Computed values

At the r2SCAN level, cubic perovskite RbMgF3 (Pm-3m) shows an electronic permittivity by r2SCAN of 2.16.
According to r2SCAN, O2RbTl (R-3m) has an electronic permittivity by r2SCAN of 4.66.
At the r2SCAN level, SrThF6 (P-6) shows an electronic permittivity by r2SCAN of 2.25.
According to r2SCAN, RbYTe4 (P4/nbm) has an electronic permittivity by r2SCAN of 8.83.
At the r2SCAN level, Pb2HfTiO6 (R3m) shows an electronic permittivity by r2SCAN of 6.06.
At the r2SCAN level, Al5B11Ca4O28 (P2) shows an electronic permittivity by r2SCAN of 2.98.
According to r2SCAN, BF4Li (Cmcm) has an electronic permittivity by r2SCAN of 1.84.
According to r2SCAN, Rb(HF)F·H2O (Pc) has an electronic permittivity by r2SCAN of 2.01.
At the r2SCAN level, CsLuO2 (P63/mmc) shows an electronic permittivity by r2SCAN of 3.93.
At the r2SCAN level, KTaF6 (P42/mcm) shows an electronic permittivity by r2SCAN of 2.00.
At the r2SCAN level, Cs2I6NaSc (Fm-3m) shows an electronic permittivity by r2SCAN of 3.69.
At the r2SCAN level, HfLu2O5 (P-1) shows an electronic permittivity by r2SCAN of 4.11.